DFT results

At the r2SCAN+rVV10 level, FeNi2Bi (P-1) (remark: the magnetic order is undecided) shows a net magnetization of 1.1 μB/atom.
At the r2SCAN level, InGa2Ge3 (Ama2) shows a net magnetization of 0.0 μB/atom.
According to r2SCAN, Li2NbO6Ru (Pc) has a net magnetization of 0.0 μB/atom.
At the r2SCAN+rVV10 level, As2SnZn (R3m) shows a net magnetization of 0.0 μB/atom.
According to r2SCAN, AsGa2LiSe2 (I-4m2) has a net magnetization of 0.0 μB/atom.
At the r2SCAN level, Nb2O8Rb3Y (P-3m1) shows a net magnetization of 0.0 μB/atom.
According to r2SCAN+rVV10, C5N (R-3c) has a net magnetization of 0.0 μB/atom.
At the r2SCAN level, AsCu3MnRu (P4/nmm) (remark: the magnetic order is undecided) shows a net magnetization of 0.0 μB/atom.
According to r2SCAN+U, IrMn2O6 (P42/mnm) has a net magnetization of 0.6 μB/atom.
At the r2SCAN+rVV10 level, BaAl2Si2O8 (P-3) shows a net magnetization of 0.0 μB/atom.
At the r2SCAN+U level, AgB2Fe2Ni3O10 (P21/c) shows a net magnetization of 0.4 μB/atom.
At the HSE06 level, CoCuF6Na2 (P21/c) shows a net magnetization of 0.0 μB/atom.
At the r2SCAN level, BBe3Si2Zr3 (Cmcm) shows a net magnetization of 0.0 μB/atom.
At the r2SCAN level, Ni2Pd2Pt (I4/mmm) shows a net magnetization of 0.6 μB/atom.
At the r2SCAN level, CaO5UZn (Pmmn) shows a net magnetization of 0.0 μB/atom.
According to r2SCAN, HTi2V3 (I-4m2) has a net magnetization of 0.0 μB/atom.
At the HSE06 level, Tl2Ti2O7 (Fd-3m) shows a net magnetization of 0.0 μB/atom.
At the r2SCAN+U level, CrO6Pt2Ti (Cmmm) shows a net magnetization of 0.2 μB/atom.
At the r2SCAN+rVV10 level, V3As2Se3 (P1) shows a net magnetization of 0.0 μB/atom.
At the r2SCAN level, InN4TaZr (R3m) shows a net magnetization of 0.0 μB/atom.
At the r2SCAN level, AsCaMnO5 (C2/c) shows a net magnetization of 0.0 μB/atom.
At the r2SCAN level, S2TiV (P63/mmc) shows a net magnetization of 0.0 μB/atom.
At the r2SCAN level, Al2CuNi3Ta2 (Pn-3m) shows a net magnetization of 0.0 μB/atom.
At the r2SCAN+rVV10 level, In2PdSe4 (I4/m) shows a net magnetization of 0.0 μB/atom.
According to r2SCAN, Mo2O5Sr2 (C2/c) has a net magnetization of 0.0 μB/atom.
At the r2SCAN+rVV10 level, AlV3 (Pm-3n) shows a net magnetization of 0.0 μB/atom.
According to r2SCAN, N4P2SSi (P-1) has a net magnetization of 0.0 μB/atom.
At the r2SCAN level, Ba2CuInS4 (P21/m) shows a net magnetization of 0.0 μB/atom.
At the r2SCAN+rVV10 level, B2BiSe6 (P-1) shows a net magnetization of 0.0 μB/atom.
At the r2SCAN level, K2MgO4Si (C2221) shows a net magnetization of 0.0 μB/atom.
According to r2SCAN, B4Mo4Rh (Pmmm) has a net magnetization of 0.0 μB/atom.
According to r2SCAN, Co2NbW (Fm-3m) has a net magnetization of 1.1 μB/atom.